formula; space group; method; result
Ni5ZrO4(BO3)2; Pmc21, #26; r2SCAN+U shifted to the HSE06 gap; "refractive index at long wavelengths 1.99; electronic permittivity 3.94; refractive index at 589 nm 2.03; birefringence at long wavelengths 0.023; birefringence at 589 nm 0.027; Abbe number 29"
Sr3Sn2VO9; C2/m, #12; r2SCAN+U shifted to the HSE06 gap; "refractive index at long wavelengths 1.97; electronic permittivity 3.90; refractive index at 589 nm 2.02; birefringence at long wavelengths 0.086; birefringence at 589 nm 0.100; Abbe number 31"
SrGeF6; Fm-3m, #225; r2SCAN shifted to the HSE06 gap; "refractive index at long wavelengths 1.33; electronic permittivity 1.78; refractive index at 589 nm 1.34; Abbe number 110; onset of direct absorption at 1 per μm 9.42 eV; calculated onset above band gap 0.72 eV"
AcCuTh2N4; Cmcm, #63; r2SCAN shifted to the HSE06 gap; "refractive index at long wavelengths 2.79; electronic permittivity 7.80; refractive index at 589 nm 3.11; birefringence at long wavelengths 0.095; birefringence at 589 nm 0.194; onset of direct absorption at 1 per μm 2.13 eV"